Calculations on the etch step (*Ge)(*GeH)Ge(OH)2 + H2O(g) → (*GeH)Ge(OH)3 + *GeH (H2O breaking the Ge-Ge back bond; once the site has reacted with 1 H2O) on Ge(110):H (1 H per top Ge) (1.36 nm² cell) with transition-state theory on RPBE//r2SCAN+rVV10 (remark: r2SCAN+rVV10 missed its lab check on barriers) yield a log₁₀ of the barrier-crossing rate (s⁻¹ per free site) from the gas phase at 25 °C and 1 Torr of -10.9, a log₁₀ of the barrier-crossing rate (s⁻¹ per free site) from the gas phase at 250 °C and 1 Torr of -5.0 and a log₁₀ of the barrier-crossing rate (s⁻¹ per free site) from the gas phase at 600 °C and 1 Torr of -1.7. With a mean-field microkinetic model on rev-vdW-DF2 (worse than guessing on published processes), we obtain for thermal ALD of Ir on Ir(211) using sequential pulses of Ir(EtCp)(COD), O3 and H2 (doses: 10 Pa for 2 s then 100 Pa for 10 s then 100 Pa for 10 s, with 5 s purges, cod: 1,5-cyclooctadiene) (remark: this model missed its lab check; every site acts as a step edge in the model; the precursor already loosens a ligand as it lands; the model has no sink for the precursor's carbon, so any that stays limits growth; no sign that the precursor is stable; rests on which adsorbates are assumed to crowd each other; the precursor may go on decomposing, so the real window may end far lower; the film may be impure; near this end, the outcome rests on a by-product's vapour pressure, which is very unsure; near this end, etching may be this functional's error) a top of the ALD temperature window over a 50 to 400 °C sweep of 375 °C. With ωB97X-D3(BJ), we obtain for the gas-phase protolysis ScBr3 + PH3 → Sc(PH2)Br2 + HBr a reaction entropy ΔSr (298 K, 1 bar) of 23.6 J/(mol K) and a ZPE correction to ΔH_rxn of -8.4 kJ mol⁻¹. With HSE06, we obtain for the point defect Co_{Al} in Al2SbAs (space group P-4m2, no. 115) (an ordered alloy) (remark: this method missed its lab check on levels) a free-to-bound emission linewidth at 300 K (electron capture in charge state 0) of 0.24 eV. With RPBE on r2SCAN geometries, we obtain for K migration by the vacancy mechanism in TaN (space group P-6m2) (on Ta's site, paired with a vacancy of Ta) (remark: not checked against measurements; a structure wasn't relaxed in its final electronic state; activation energies built on it missed their lab check) an in-plane migration barrier, (001) plane of 3.78 eV, an upper-bound activation energy for migration in three dimensions of 4.04 eV and a highest saddle-point energy for solute jumps, relative to the most stable solute–vacancy pair of 0.28 eV. Calculations on the reaction Mo(CH2CHCH2)Cp(CO)2* + O* → MoCp(CO)2* + CH2CH(CH2)O* on Mo(110) precovered with 9.1 O per nm² (1.75 nm² cell) with harmonic transition-state theory on optB88-vdW//rev-vdW-DF2 (remark: the same calculation in rev-vdW-DF2 missed its lab check on clean surfaces' barriers; the barrier may be too high, as the path starts above the reactants' lowest state; the layer rearranges into a higher form than its reference, and a lower one may exist; the barrier may be too low, as DFT didn't follow the whole path; DFT didn't follow the whole path; may be too fast, as any rise to the separated fragments isn't counted) yield a log10 of the forward rate coefficient in s⁻¹ per surface site at 200 °C, for unit coverages of the reactants of -7.8, a log10 of the forward rate coefficient in s⁻¹ per surface site at 300 °C, for unit coverages of the reactants of -4.3 and a log10 of the forward rate coefficient in s⁻¹ per surface site at 400 °C, for unit coverages of the reactants of -1.8. With r2SCAN, we obtain for Cl replacing Al at the coincidence-site interface joining the (110) face of NiAl to the N-terminated (000-1) face of wurtzite AlN (one solute atom per 0.93 nm², matched at 8:11 surface cells, rotated by 12.4°, AlN strained by 3.7% and -2.7%) (remark: not checked against measurements; an idealized interface, with no sites tried inside the AlN; the conductor would break within itself first) an E_seg^FS, substitutional solute from bulk NiAl to the NiAl fracture surface (negative = bound) of -5.98 eV. Calculations on Si-Ge bond breaking by H2O, with assistance from NH3, in the water-solvated SiH(GeH3)(OH)-GeH3 cluster model of SiGe (3 further explicit waters, etchant at 1 mol/L, associative path) with ωB97M-V/C-PCM//B3LYP-D4 (remark: this method missed its lab check; in ωB97M-V/SMD it lies below a neighboring minimum, so is no barrier from that side) yield a Gibbs free energy change ΔG on going from the separated reactants to the second TS (Si–Ge scission) at 25 °C of 37.1 kJ mol⁻¹. With LAK on r2SCAN geometries, we obtain for the P-4m2 phase of GaAlAs2 with silicon substituted for 3.12% of its arsenic atoms (6.8×10²⁰ dopants per cm³) (ordered alloy, periodic array of neutral dopants, at the undoped r2SCAN lattice, no spin-orbit coupling) (remark: the same calculation in HSE06 missed its lab check) a computed doping-induced change in the separation of the host-like conduction and valence band edges of -0.069 eV. Calculations on a nearest-neighbor V_{As}–O_{As} pair in zinc-blende GaAs (space group F-43m, no. 216) (net spin 0 μB at charge 0 and 1 μB at charge -1) with HSE06 + one-dimensional multiphonon theory (remark: one charge is never the lowest (negative U); the same atoms are lower as another defect; from an extrapolated curve; other routes probably dominate; such values missed their lab check badly, and real capture can be far faster) yield a hole capture cross section by direct multiphonon emission at 300 K for the defect in charge state -1 of 1.1e-22 cm², a hole capture cross section by direct multiphonon emission at 450 K for the defect in charge state -1 of 2e-20 cm², a nonradiative hole capture coefficient at 300 K, direct multiphonon emission, for a centre initially in charge state -1 of 1.6e-15 cm³/s and an activation energy of the hole capture cross section near 300 K for charge state -1 of 0.37 eV. Calculations on a nearest-neighbor Y_{Al}–Mg_{Al} pair in α-Al2O3 (space group R-3c, no. 167) (charge +2, spin 3/2, about C1 symmetry, nucleus: Al with 6 O at 1.83 to 2.00 Å, 1.89 Å from the atom with the most spin) with PBEsol on HSE06 geometries (remark: the isotropic part lacks core polarization) yield a ²⁷Al Fermi contact coupling A_iso of -6.01 MHz and a ²⁷Al anisotropic hyperfine constant b (A∥ = a + 2b) of 0.21 MHz. With HSE06 on r2SCAN geometries, we obtain for an O atom (bonded to 2 In, 1 Ga and 1 Zn; 3.51 Å from the defect) at interstitial H (charge +1; as a hydroxyl; nearest metals Zn at 2.5 Å, In at 2.7 Å, Zn at 2.7 Å, In at 2.8 Å and In at 3.5 Å) in In-Ga-Zn oxide (amorphous, 2:1:2 metal atomic ratio) (remark: such values missed their lab check; a learned potential made the glass; includes a lasting rearrangement of the glass) an oxygen-17 quadrupolar coupling C_Q of -3.15 MHz.